PET-OMAD-S (machine-learned potential) predicts that ZnAg2Pd2 [I4/mmm, no. 139] has a cell volume per atom of 15.0 Å³/atom.

HSEsol predicts that the In2AgNi2(11-20) surface [P3m1, no. 156] (slab thickness = 8.6 Å) has a theoretical VBM–CBM gap of 0.00 eV.

MACE-MPA-0 (machine-learned potential) gives an aluminum dopant on an indium site (Al(In)) in InCu4Mg [F-43m, no. 216] (1/4 substitution) a ΔE_sub of -0.05 eV.

r2SCAN+rVV10 predicts that SrCaMg4O6 [C2/m] (remark: doubtful: it includes the strain energy of another functional's geometry) has a heat of formation of -3.01 eV per atom.